Relaxed structures from a DFT study of interstitial In near the interface of amorphous Al2O3 on amorphous InGa3Zn2O8

They can include metastable forms and reference structures, such as a clean host or a free molecule. Learned potentials proposed many of the starting structures, and made any amorphous part.

A periodic cell (Al52Ga30In11O158Zn20, charge +2, net moment 1 μB), relaxed in r2SCAN:
271
Lattice="11 0 0 0 11 0 0 0 25.3497" pbc="T T T"
Ga 8.361 3.98 0.227
O 7.874 9.387 0.204
O 0.267 9.904 0.297
In 2.494 3.928 0.482
Zn 3.551 0.681 0.695
O 5.6 7.168 0.71
Zn 7.573 0.353 0.785
Ga 9.575 9.102 0.948
Ga 5.517 5.227 0.999
Ga 3.415 7.352 1.014
O 5.755 3.196 1.221
O 3.663 5.484 1.194
O 8.939 5.516 1.16
O 1.495 7.731 1.2
In 10.981 6.196 1.266
O 8.951 2.863 1.581
O 2.946 2.287 1.679
Zn 10.893 2.864 1.696
O 3.275 10.084 1.712
O 0.325 0.989 1.764
Zn 1.424 9.703 1.918
O 8.957 10.566 2.141
O 6.237 0.346 2.198
O 0.792 4.448 2.303
O 9.853 7.812 2.327
Ga 6.002 2.093 2.631
O 5.995 5.507 2.822
Zn 8.29 6.429 2.779
O 3.922 7.821 2.783
O 7.228 8.014 3.075
Ga 10.265 0.378 3.177
Zn 8.661 3.691 3.265
Ga 5.606 7.284 3.353
Ga 3.838 9.846 3.438
Ga 2.795 2.004 3.464
In 7.256 10.017 3.496
O 0.358 9.835 3.603
O 0.921 6.702 3.837
O 4.616 2.538 3.869
O 7.264 2.461 3.921
Zn 4.75 4.575 3.917
Ga 10.7 8.072 3.961
O 2.85 0.328 4.113
Ga 1.246 4.798 4.071
O 9.986 1.883 4.26
O 8.711 5.254 4.297
Zn 2.765 7.124 4.311
O 5.392 9.754 4.409
O 1.726 2.938 4.582
O 3.079 5.207 4.674
O 8.662 10.697 4.91
O 2.923 8.895 5.032
Zn 1.593 10.343 5.123
Ga 8.29 1.54 5.193
O 5.148 7.209 5.173
Ga 5.449 2.442 5.57
O 5.88 4.246 5.623
O 10.033 8.006 5.638
Zn 10.692 2.902 5.85
O 0.501 4.698 5.817
Ga 4.583 8.836 5.976
O 6.63 1.138 6.087
In 7.793 4.995 6.191
Zn 4.787 5.843 6.414
O 8.731 2.879 6.482
In 2.419 3.862 6.53
Zn 10.734 6.323 6.584
O 4.011 2.413 6.739
In 9.11 9.579 6.673
O 0.56 10.302 6.691
O 4.505 10.434 6.997
O 7.079 9.159 7.198
O 0.942 2.446 7.424
Ga 6.288 10.802 7.352
O 9.164 5.765 7.475
O 1.318 7.046 7.469
O 6.311 5.978 7.646
Zn 1.541 0.593 7.723
O 3.628 5.074 7.747
O 4.208 8.027 7.779
Ga 0.852 8.745 7.752
O 8.849 0.26 8.037
In 8.016 2.205 8.44
Ga 4.426 1.901 8.45
O 10.107 8.88 8.468
O 6.111 1.147 8.679
Zn 2.878 6.696 8.678
Ga 3.851 9.762 8.681
In 6.18 7.805 8.753
O 3.126 0.728 8.908
Ga 5.447 4.808 8.939
O 2.022 9.5 8.906
O 7.122 3.971 9.129
Ga 0.365 2.714 9.193
Zn 8.763 5.115 9.218
O 9.641 3.21 9.486
O 5.471 9.668 9.638
O 0.227 0.864 9.715
O 4.501 3.276 9.663
Ga 9.591 10.884 9.728
O 1.619 3.934 9.795
O 4.869 6.287 9.943
Ga 9.505 7.871 9.872
O 7.781 7.291 9.965
Zn 1.864 0.016 10.346
O 10.07 6.203 10.353
Zn 6.298 0.206 10.533
O 8.206 0.95 10.532
O 2.138 6.904 10.61
Ga 3.078 3.329 10.81
O 9.807 9.432 10.96
In 0.769 5.388 11.137
O 2.97 9.81 11.315
O 2.434 1.756 11.541
In 9.12 2.579 11.559
Zn 7.854 6.26 11.697
Ga 4.444 6.356 11.729
Ga 2.216 8.276 11.866
O 5.282 1.021 11.997
O 0.002 3.465 11.954
O 3.523 4.669 12.028
O 8.275 4.435 12.169
O 6.095 6.843 12.409
Zn 3.635 0.191 12.48
O 10.267 1.074 12.787
Ga 1.058 1.557 12.809
Ga 9.889 8.985 12.77
O 3.526 7.473 12.949
O 8.526 7.756 12.95
O 0.66 8.272 12.972
Ga 6.11 1.893 13.328
O 0.601 5.593 13.276
O 1.95 0.073 13.508
O 7.964 2.045 13.51
Ga 6.773 8.213 13.483
O 6.004 3.695 13.669
Al 0.035 4 13.655
O 6.638 10.024 13.712
Al 7.848 4.054 13.835
Zn 4.123 4.189 13.751
O 1.246 2.82 14.115
Ga 9.2 0.749 14.284
Al 0.738 7.009 14.255
O 9.723 9.944 14.343
O 9.567 3.865 14.62
O 7.577 5.575 14.801
Al 3.786 7.513 14.768
O 4.26 5.729 15.02
O 5.507 1.365 15.057
O 5.841 7.622 15.065
O 3.412 9.306 15.082
Al 2.06 10.508 15.142
O 2.142 6.805 15.243
Al 6.452 10.843 15.229
O 10.385 7.265 15.325
O 3.336 3.46 15.492
Al 5.942 5.799 15.6
O 8.075 0.384 15.803
Al 8.807 6.516 15.752
Al 1.588 2.567 15.861
Al 2.614 5.173 15.905
Al 10.026 8.987 15.877
O 2.412 0.985 16.044
O 0.716 9.702 16.036
Al 4.852 2.712 16.133
O 8.345 8.248 16.093
O 0.932 4.33 16.177
O 10.792 1.939 16.258
Al 9.956 3.584 16.413
O 5.899 4.13 16.457
O 5.803 9.83 16.48
Al 6.652 8.237 16.706
Al 4.142 9.372 16.712
O 8.217 2.866 16.948
O 9.112 5.189 16.941
O 4.208 7.672 17.031
O 6.823 6.386 17.145
Al 7.418 4.415 17.339
Al 8.06 1.188 17.391
O 4.478 1.958 17.643
O 2.786 5.349 17.649
O 3.006 10.21 17.643
O 1.782 2.595 17.839
Al 1.258 9.629 17.764
Al 2.863 1.046 17.911
Al 0.117 1.737 18.075
O 10.348 9.098 18.141
Al 3.044 7.018 18.171
O 1.556 7.96 18.197
O 6.669 0.622 18.315
O 10.411 3.46 18.297
Al 1.344 4.378 18.261
O 9.487 0.743 18.388
O 6.968 8.567 18.434
O 1.039 0.242 18.555
O 0.239 5.747 18.608
Al 9.571 5.146 18.906
Al 7.359 6.87 18.915
Al 10.918 7.462 18.945
O 7.637 4.781 19.065
O 9.114 6.904 19.118
Al 5.272 1.58 19.204
Al 9.546 10.186 19.329
Al 6.483 10.077 19.353
O 3.526 0.971 19.666
O 4.846 9.367 19.657
O 3.578 6.86 19.824
O 6.058 6.443 20.041
O 1.958 4.333 20.084
O 0.481 1.973 20.229
In 9.337 2.448 20.194
O 6.08 2.922 20.165
O 8.051 10.088 20.231
Al 1.08 0.201 20.434
Al 6.23 4.722 20.531
O 5.806 0.461 20.615
Al 5.021 7.848 20.649
O 2.201 9.796 20.569
O 9.79 4.627 20.685
O 0.384 7.512 20.656
O 10.524 10.395 20.749
Al 3.899 10.496 20.685
Al 3.072 5.534 20.835
Al 1.424 3.087 21.231
O 4.478 4.607 21.381
Al 6.565 1.793 21.543
Al 1.878 8.226 21.544
Al 0.293 5.891 21.55
O 6.377 8.505 21.626
O 3.714 8.303 21.898
Al 7.669 9.562 21.893
O 8.279 2.153 22.049
O 1.99 6.313 21.993
O 7.253 4.963 22.061
O 1.093 0.475 22.231
O 2.766 2.498 22.256
Al 8.986 4.717 22.292
O 0.52 4.085 22.377
O 4 10.978 22.493
O 9.885 6.238 22.619
Al 10.73 10.219 22.579
Al 4.199 3.45 22.706
O 9.187 9.117 22.696
O 7.107 0.017 22.911
O 5.684 2.504 22.884
Al 2.557 0.863 23.047
O 0.918 8.883 23.029
O 4.993 6.366 23.406
Al 8.443 1.178 23.535
Al 6.575 5.802 23.495
Al 4.256 7.909 23.505
Al 9.3 7.579 23.568
Al 5.401 10.777 23.601
O 10.023 0.445 23.877
O 9.32 4.008 23.926
O 7.642 7.125 24.04
Al 0.102 3.967 24.075
O 5.425 9.119 24.184
O 4.072 3.514 24.459
O 2.93 8.024 24.646
O 2.123 0.565 24.69
Al 5.732 2.607 24.803
O 6.67 4.595 24.845
Al 1.119 8.414 24.79
O 5.13 0.884 24.93
O 7.573 1.905 24.881
O 0.963 5.173 24.998
O 10.343 7.715 24.977
O 0.481 2.58 25.061
Al 6.648 8.21 25.107
Al 0.423 0.749 25.253

A periodic cell (Al52Ga30In11O158Zn20, charge +3), relaxed in r2SCAN:
271
Lattice="11 0 0 0 11 0 0 0 25.3497" pbc="T T T"
Ga 8.378 3.98 0.202
O 7.911 9.402 0.182
O 0.291 9.918 0.292
In 2.505 3.934 0.476
Zn 3.588 0.69 0.725
O 5.606 7.15 0.66
Zn 7.637 0.397 0.786
Ga 9.602 9.114 0.944
Ga 5.53 5.217 0.998
Ga 3.45 7.357 1.002
O 8.976 5.514 1.119
O 5.807 3.2 1.218
O 3.676 5.485 1.183
O 1.524 7.74 1.19
In 0.014 6.206 1.264
O 8.96 2.856 1.554
O 2.979 2.303 1.678
Zn 10.897 2.877 1.699
O 3.307 10.074 1.703
O 0.348 1.009 1.767
Zn 1.455 9.706 1.92
O 8.989 10.577 2.129
O 6.271 0.347 2.17
O 0.83 4.447 2.273
O 9.87 7.814 2.308
Ga 6.014 2.085 2.628
Zn 8.308 6.421 2.747
O 6.013 5.508 2.811
O 3.955 7.816 2.771
O 7.24 8.017 3.006
Ga 10.291 0.382 3.181
Zn 8.666 3.673 3.252
Ga 5.634 7.28 3.359
Ga 3.865 9.839 3.432
Ga 2.811 2.003 3.459
In 7.279 10.014 3.471
O 0.379 9.835 3.593
O 0.936 6.699 3.794
O 7.282 2.445 3.911
O 4.632 2.529 3.864
Zn 4.77 4.569 3.91
Ga 10.717 8.069 3.945
O 2.867 0.322 4.093
Ga 1.268 4.797 4.052
O 9.995 1.889 4.251
O 8.716 5.248 4.265
Zn 2.778 7.122 4.285
O 5.423 9.751 4.397
O 1.739 2.941 4.568
O 3.097 5.211 4.659
O 8.676 10.691 4.897
O 2.955 8.885 5.013
Zn 1.625 10.331 5.116
Ga 8.299 1.532 5.19
O 5.198 7.203 5.172
Ga 5.45 2.431 5.573
O 5.886 4.233 5.61
O 10.04 7.996 5.613
Zn 10.684 2.922 5.842
O 0.509 4.706 5.791
Ga 4.616 8.828 5.966
O 6.642 1.137 6.095
In 7.796 4.999 6.165
Zn 4.794 5.835 6.404
O 8.732 2.881 6.471
In 2.419 3.862 6.519
Zn 10.742 6.322 6.579
O 4.003 2.4 6.73
In 9.098 9.553 6.652
O 0.599 10.295 6.686
O 4.512 10.426 6.987
O 7.068 9.14 7.184
O 0.933 2.46 7.41
Ga 6.296 10.792 7.355
O 9.165 5.762 7.454
O 1.333 7.037 7.456
O 6.317 5.952 7.637
Zn 1.54 0.618 7.689
O 3.636 5.059 7.735
Ga 0.871 8.74 7.745
O 4.219 8.013 7.754
O 8.818 0.242 8.02
Ga 4.407 1.884 8.442
In 7.994 2.201 8.415
O 10.11 8.847 8.413
O 6.093 1.134 8.68
Zn 2.893 6.69 8.655
In 6.174 7.782 8.745
Ga 3.849 9.744 8.662
O 3.102 0.707 8.89
Ga 5.441 4.786 8.932
O 2.037 9.433 8.944
O 7.114 3.954 9.149
Ga 0.351 2.707 9.183
Zn 8.752 5.113 9.197
O 9.625 3.2 9.46
O 5.46 9.648 9.637
O 0.209 0.852 9.688
O 4.487 3.252 9.663
Ga 9.562 10.892 9.711
O 1.617 3.911 9.787
Ga 9.505 7.834 9.807
O 4.873 6.271 9.924
O 7.789 7.227 9.931
O 10.121 6.194 10.299
Zn 1.841 10.998 10.322
Zn 6.262 0.204 10.533
O 8.179 0.946 10.525
O 2.234 6.87 10.647
Ga 3.067 3.299 10.813
O 9.774 9.407 10.894
In 0.793 5.375 11.12
O 2.932 9.831 11.347
In 9.079 2.599 11.521
O 2.4 1.741 11.56
Zn 7.753 6.247 11.678
Ga 4.341 6.375 11.685
O 10.968 3.462 11.927
Ga 2.192 8.29 11.867
O 5.239 1.009 12.01
O 3.486 4.656 12.023
O 8.238 4.441 12.173
O 6.009 6.865 12.386
Zn 3.578 0.204 12.514
Ga 9.84 8.926 12.677
O 10.22 1.093 12.755
Ga 1.016 1.548 12.821
O 8.457 7.74 12.911
O 0.612 8.24 12.931
O 3.475 7.486 12.976
Ga 6.056 1.895 13.333
O 0.616 5.559 13.26
O 7.911 2.038 13.496
Ga 6.715 8.221 13.458
O 1.894 0.075 13.56
Al 10.984 3.988 13.619
O 5.968 3.695 13.691
Zn 4.098 4.221 13.748
O 6.635 10.035 13.735
Al 7.814 4.051 13.837
O 1.182 2.819 14.133
Ga 9.103 0.708 14.188
Al 0.723 6.982 14.217
O 9.68 9.928 14.223
O 9.537 3.866 14.621
O 7.546 5.563 14.816
Al 3.741 7.529 14.779
O 4.224 5.747 15.031
O 5.49 1.373 15.083
O 5.825 7.636 15.07
O 3.353 9.314 15.125
O 10.337 7.243 15.244
Al 1.994 10.512 15.197
O 2.096 6.812 15.257
Al 6.43 10.849 15.252
O 3.297 3.469 15.501
Al 5.909 5.816 15.602
Al 9.978 8.971 15.701
O 8.09 0.353 15.813
Al 8.777 6.503 15.764
Al 1.558 2.591 15.87
Al 2.588 5.188 15.916
O 2.351 0.999 16.089
Al 4.819 2.726 16.142
O 8.349 8.261 16.097
O 0.603 9.711 16.084
O 10.765 1.955 16.304
O 0.909 4.336 16.252
Al 9.916 3.583 16.415
O 5.849 4.155 16.475
O 5.772 9.839 16.503
Al 6.641 8.249 16.708
Al 4.104 9.384 16.746
O 8.162 2.866 16.911
O 9.111 5.183 16.958
O 6.842 6.401 17.135
O 4.21 7.684 17.05
Al 7.388 4.426 17.319
Al 8.042 1.198 17.381
O 4.445 1.949 17.65
O 2.813 5.374 17.658
O 2.927 10.198 17.661
Al 1.17 9.605 17.83
Al 2.824 1.042 17.936
O 1.757 2.625 17.897
Al 0.115 1.768 18.068
Al 3.049 7.041 18.193
O 1.524 7.914 18.2
O 6.666 0.624 18.318
Al 1.425 4.413 18.307
O 10.253 3.375 18.387
O 7 8.569 18.436
O 10.387 9.103 18.378
O 0.983 0.272 18.587
O 9.402 0.871 18.587
O 0.223 5.667 18.721
Al 7.369 6.867 18.92
O 7.593 4.762 19.044
Al 9.537 5.08 18.96
Al 10.92 7.416 19.034
Al 5.254 1.569 19.198
O 9.118 6.846 19.203
Al 6.485 10.066 19.345
Al 9.547 10.217 19.434
O 4.846 9.359 19.622
O 3.494 0.969 19.687
O 3.586 6.902 19.851
O 6.061 6.437 20.032
O 2.062 4.369 20.107
O 6.145 2.871 20.155
O 0.55 2.022 20.314
In 9.486 2.37 20.254
O 8.03 10.114 20.264
Al 1.12 0.243 20.474
Al 6.265 4.704 20.513
O 5.76 0.423 20.601
Al 5.053 7.859 20.639
O 2.197 9.811 20.555
O 9.585 4.393 20.695
O 0.475 7.493 20.725
Al 3.921 10.481 20.706
O 10.502 10.546 20.834
Al 3.158 5.565 20.872
Al 1.503 3.161 21.259
O 4.537 4.579 21.36
Al 6.537 1.721 21.535
Al 1.952 8.287 21.561
O 6.407 8.489 21.613
Al 0.46 6.01 21.766
O 8.308 1.953 21.866
O 3.772 8.416 21.891
Al 7.673 9.559 21.916
O 7.243 4.973 22.07
O 2.153 6.374 22.091
O 1.155 0.475 22.273
O 2.793 2.543 22.305
Al 8.97 4.769 22.288
O 0.565 4.202 22.354
O 4.026 0.016 22.513
O 9.894 6.267 22.584
Al 10.765 10.25 22.623
Al 4.256 3.467 22.719
O 9.208 9.136 22.701
O 7.09 0.017 22.911
O 5.735 2.507 22.878
O 0.948 8.894 23.034
Al 2.6 0.9 23.089
O 4.986 6.379 23.329
Al 8.459 1.156 23.492
Al 6.565 5.822 23.492
Al 4.28 7.93 23.496
Al 9.305 7.602 23.575
Al 5.405 10.784 23.635
O 10.043 0.469 23.878
O 9.333 3.978 23.866
O 7.652 7.133 24.03
Al 0.113 3.976 24.061
O 5.453 9.123 24.189
O 4.12 3.535 24.466
O 2.957 8.042 24.637
O 2.159 0.586 24.723
O 7.61 1.921 24.828
Al 5.768 2.618 24.806
O 6.686 4.604 24.829
Al 1.15 8.429 24.797
O 5.154 0.906 24.944
O 0.508 2.596 25.039
O 0.972 5.192 24.966
O 10.374 7.723 24.96
Al 6.675 8.222 25.12
Al 0.457 0.767 25.27

A periodic cell (Al52Ga30In11O158Zn20, charge +3), relaxed in r2SCAN:
271
Lattice="11 0 0 0 11 0 0 0 25.3497" pbc="T T T"
O 7.913 9.397 0.193
O 0.3 9.934 0.296
In 2.501 3.94 0.454
Ga 8.045 3.841 0.603
Zn 7.641 0.355 0.661
Zn 3.631 0.691 0.744
O 5.633 7.204 0.751
Ga 5.517 5.327 0.944
Ga 3.367 7.373 1.049
Ga 9.608 9.11 0.968
O 3.67 5.501 1.136
O 6.108 3.202 1.22
O 8.901 5.403 1.178
O 1.473 7.744 1.225
In 10.956 6.184 1.254
O 3.093 2.344 1.662
O 9.007 2.729 1.703
Zn 10.926 2.9 1.694
O 3.321 10.055 1.68
O 0.416 1.032 1.789
Zn 1.462 9.72 1.934
O 6.321 0.337 2.111
O 9.021 10.578 2.116
O 0.85 4.469 2.257
O 9.849 7.77 2.311
Ga 6.088 2.048 2.654
O 5.993 5.497 2.782
Zn 8.287 6.36 2.82
O 3.922 7.803 2.793
O 7.258 7.987 3.048
Ga 10.308 0.394 3.176
Ga 5.623 7.281 3.33
Ga 2.85 2.01 3.436
Zn 8.808 3.538 3.445
Ga 3.861 9.825 3.427
In 7.299 10.001 3.434
O 0.375 9.828 3.589
O 4.68 2.506 3.843
O 0.954 6.697 3.83
Zn 4.792 4.555 3.919
Ga 10.721 8.057 3.937
O 2.852 0.319 4.042
O 7.294 2.386 3.99
Ga 1.29 4.799 4.049
O 10.003 1.866 4.307
O 8.727 5.194 4.316
Zn 2.781 7.129 4.368
O 5.436 9.766 4.361
O 1.771 2.948 4.528
O 3.118 5.208 4.666
O 8.674 10.649 4.896
O 2.977 8.913 5.022
Zn 1.635 10.35 5.116
O 5.194 7.207 5.152
Ga 8.303 1.456 5.271
Ga 5.483 2.408 5.575
O 5.885 4.222 5.612
O 10.001 7.953 5.582
O 0.516 4.682 5.78
Zn 10.661 2.93 5.913
Ga 4.662 8.846 5.959
O 6.645 1.111 6.161
In 7.776 4.983 6.209
Zn 4.774 5.852 6.395
O 8.731 2.844 6.51
In 2.431 3.841 6.505
Zn 10.736 6.304 6.557
In 9.052 9.486 6.643
O 4.013 2.39 6.71
O 0.576 10.284 6.659
O 4.51 10.434 6.98
O 7.011 9.1 7.141
O 0.937 2.463 7.424
O 1.354 7.03 7.377
Ga 6.289 10.765 7.432
O 9.183 5.721 7.467
O 6.3 5.945 7.626
Zn 1.475 0.593 7.719
O 3.628 5.054 7.728
O 4.203 8.007 7.738
Ga 0.867 8.72 7.703
O 8.755 0.178 8.026
Ga 4.374 1.875 8.435
In 7.961 2.176 8.445
O 10.105 8.772 8.354
Ga 3.817 9.741 8.634
O 6.059 1.143 8.712
Zn 2.857 6.678 8.658
In 6.145 7.77 8.739
O 3.074 0.697 8.883
Ga 5.406 4.777 8.914
O 2.008 9.431 8.917
O 7.086 3.952 9.133
Ga 0.339 2.716 9.194
Zn 8.733 5.093 9.21
O 9.603 3.183 9.467
O 0.194 0.84 9.639
O 4.447 3.253 9.648
O 5.455 9.664 9.584
Ga 9.539 10.894 9.718
O 1.58 3.929 9.814
Ga 9.499 7.82 9.778
O 4.842 6.273 9.907
O 7.773 7.251 9.899
O 10.054 6.177 10.341
Zn 1.816 10.989 10.325
Zn 6.224 0.198 10.548
O 8.15 0.941 10.504
O 2.118 6.873 10.597
Ga 3.043 3.314 10.817
O 9.814 9.396 10.85
In 0.74 5.374 11.17
O 2.908 9.819 11.336
In 9.041 2.599 11.525
O 2.354 1.76 11.553
Zn 7.818 6.267 11.654
Ga 4.425 6.359 11.692
Ga 2.187 8.257 11.84
O 5.177 1.02 11.98
O 10.922 3.464 11.962
O 3.51 4.672 12.011
O 8.22 4.449 12.17
O 6.069 6.864 12.365
Zn 3.522 0.212 12.508
Ga 9.888 8.907 12.639
O 10.189 1.058 12.671
Ga 0.963 1.579 12.815
O 3.517 7.479 12.913
O 8.488 7.753 12.859
O 0.634 8.212 12.943
Ga 6.023 1.917 13.276
O 0.533 5.552 13.307
O 7.867 1.985 13.394
O 1.841 0.092 13.536
Ga 6.766 8.213 13.468
O 5.969 3.704 13.709
Al 10.887 3.985 13.669
Zn 4.108 4.264 13.745
O 6.707 10.054 13.682
Al 7.77 4.128 13.838
Ga 9.023 0.645 14.064
O 1.083 2.814 14.161
O 9.703 9.925 14.167
Al 0.698 6.97 14.27
O 9.421 3.792 14.648
Al 3.794 7.545 14.709
O 7.537 5.623 14.809
O 5.458 1.367 15.005
O 5.788 7.691 15.03
O 4.287 5.766 15.054
O 3.312 9.33 15.083
O 2.151 6.831 15.21
Al 1.926 10.522 15.172
Al 6.429 10.871 15.19
O 10.3 7.253 15.27
O 3.294 3.467 15.42
Al 5.967 5.793 15.697
Al 9.944 8.975 15.653
O 8.086 0.379 15.757
Al 1.491 2.648 15.886
Al 2.666 5.223 15.91
Al 8.711 6.51 15.898
O 2.231 1.012 16.08
Al 4.759 2.685 16.067
O 8.317 8.34 16.075
O 0.558 9.715 16.086
O 1.061 4.411 16.286
O 10.681 2.045 16.354
O 5.743 9.906 16.447
Al 9.639 3.546 16.476
O 5.758 4.127 16.547
Al 6.59 8.315 16.692
Al 4.079 9.44 16.68
O 9.271 5.222 16.971
O 8.004 2.811 17.078
O 6.876 6.534 17.097
O 4.291 7.781 17.116
Al 8.057 1.098 17.379
O 4.379 1.841 17.534
O 2.929 5.438 17.658
O 2.909 10.203 17.653
Al 1.139 9.617 17.828
Al 2.758 1.034 17.904
O 1.731 2.651 17.908
Al 6.852 3.879 17.902
Al 0.092 1.809 18.089
Al 1.513 4.476 18.239
Al 3.103 7.106 18.203
O 1.542 7.928 18.196
O 6.635 0.618 18.273
O 10.131 3.345 18.43
O 7.011 8.66 18.421
O 10.419 9.133 18.457
O 0.977 0.299 18.587
O 9.374 0.819 18.62
Al 9.553 5.13 18.847
O 0.288 5.657 18.789
Al 7.403 6.912 18.846
Al 10.949 7.43 19.04
Al 5.181 1.657 19.125
O 7.664 4.917 19.07
O 9.163 6.913 19.14
Al 6.511 10.143 19.311
O 5.928 3.288 19.37
Al 9.506 10.193 19.501
O 3.459 1.006 19.667
O 4.941 9.477 19.815
O 3.595 6.979 19.881
O 6.053 6.531 19.958
O 2.17 4.36 20.056
O 0.55 2.041 20.313
In 9.489 2.421 20.254
O 7.971 10.106 20.351
Al 1.082 0.253 20.475
Al 6.232 4.83 20.453
O 5.804 0.764 20.55
O 2.185 9.826 20.575
O 9.647 4.466 20.681
Al 5.08 7.901 20.707
Al 3.855 10.561 20.711
Al 3.179 5.594 20.85
O 0.439 7.523 20.756
O 10.472 10.573 20.883
Al 1.575 3.17 21.194
O 4.587 4.623 21.366
Al 1.939 8.29 21.587
Al 0.446 5.983 21.706
O 6.45 8.299 21.783
Al 6.665 1.367 21.898
O 8.37 1.899 21.897
O 7.241 5.008 22.032
O 3.763 8.399 21.958
Al 7.632 9.496 21.997
O 2.14 6.38 22.058
Al 8.966 4.778 22.233
O 1.16 0.51 22.275
O 2.851 2.561 22.281
O 0.678 4.21 22.317
O 4.014 0.038 22.505
Al 4.308 3.489 22.709
O 9.923 6.207 22.683
Al 10.744 10.303 22.666
O 5.811 2.562 22.848
O 9.203 9.162 22.774
O 6.875 10.9 22.869
Al 2.601 0.945 23.082
O 0.931 8.928 23.062
Al 6.575 5.856 23.464
O 4.954 6.318 23.459
Al 4.242 7.872 23.547
Al 8.968 1.906 23.616
O 9.431 3.674 23.617
Al 9.313 7.6 23.598
Al 5.309 10.702 23.693
O 10.145 0.622 23.942
Al 0.174 3.997 24
O 7.663 7.13 24.072
O 5.378 9.075 24.279
O 4.157 3.502 24.473
O 2.21 0.619 24.729
O 2.909 8.01 24.667
O 7.677 2.004 24.821
Al 5.8 2.629 24.767
O 6.671 4.637 24.807
Al 1.124 8.433 24.814
O 5.2 0.917 24.943
O 0.945 5.229 24.95
O 10.357 7.722 24.998
O 0.576 2.647 25.053
Al 6.676 8.222 25.145
Al 0.52 0.784 25.299
